First-principles data

Li2InGaS4 (space group I-4) by GGA-PBEsol → average ε_∞ 5.067, n_∞ (orientational average) 2.251, n_e − n_o 0.071
Zn5S3Se2 (space group C2) by GGA-PBEsol → average ε_∞ 6.616, n_∞ (orientational average) 2.572
YNbN2O (space group Pmc21) by GGA-PBEsol → average ε_∞ 8.190, n_∞ (orientational average) 2.862
YAlCO (space group P63mc) by DFT-LDA → average ε_∞ 7.593, n_∞ (orientational average) 2.756, n_e − n_o -0.388
Pb4SnS3Se2 (space group Imm2) by EV93 (remark: doubtful) → average ε_∞ 16.00, n_∞ (orientational average) 4.000
BaCa3Sb2O (space group I4mm) by GGA-PBEsol (remark: doubtful: two programs disagree under PBEsol) → average ε_∞ 9.508, n_∞ (orientational average) 3.084
Zn3SeTe2 (space group P63mc) by GGA-PBEsol (remark: doubtful) → average ε_∞ 8.607, n_∞ (orientational average) 2.934
Cs4CuBr3 (space group Cmmm) by GGA-PBEsol → average ε_∞ 3.069, n_∞ (orientational average) 1.752
Rb2TiBr4I2 (space group C2/m) by GGA-PBEsol (remark: doubtful) → average ε_∞ 5.029, n_∞ (orientational average) 2.243
HgSb2Se2Cl2 (space group C2/m) by GGA-PBEsol (remark: doubtful) → average ε_∞ 11.55, n_∞ (orientational average) 3.398
ZnSiCS (space group P3m1) by GGA-PBEsol → average ε_∞ 7.817, n_∞ (orientational average) 2.796
KNa2Au3C6 (space group C2/m) by GGA-PBEsol → average ε_∞ 4.735, n_∞ (orientational average) 2.176
Cd2Si2As3P (space group C2) by GGA-PBEsol (remark: doubtful) → average ε_∞ 12.97, n_∞ (orientational average) 3.601
AgZn2AlS4 (space group I-42m) by GGA-PBEsol → average ε_∞ 6.154, n_∞ (orientational average) 2.481
HgAl2SnO6 (space group R-3) by GGA-PBEsol → average ε_∞ 4.133, n_∞ (orientational average) 2.033
Ga2Al3N5 (space group Imm2) by GGA-PBEsol → average ε_∞ 5.060, n_∞ (orientational average) 2.249
K2TlPO4 (space group I-42m) by GGA-PBEsol → average ε_∞ 3.348, n_∞ (orientational average) 1.830, n_e − n_o 0.114
AlBN2 (space group P3m1) by GGA-PBEsol → average ε_∞ 4.936, n_∞ (orientational average) 2.222, n_e − n_o 0.003
MgCd2Zn3S6 (space group P31m) by GGA-PBEsol → average ε_∞ 5.738, n_∞ (orientational average) 2.396
RbGaBr6 (space group P1) by GGA-PBEsol → average ε_∞ 3.167, n_∞ (orientational average) 1.780
Li8Te3SeO16 (space group P2) by GGA-PBEsol → average ε_∞ 3.484, n_∞ (orientational average) 1.867
Cs4ClF3 (space group Pm-3m) by GGA-PBEsol → average ε_∞ 2.399, n_∞ (orientational average) 1.549, n_e − n_o 0.000
Mg2Al3GaO8 (space group Cm) by EV93 → average ε_∞ 3.140, n_∞ (orientational average) 1.772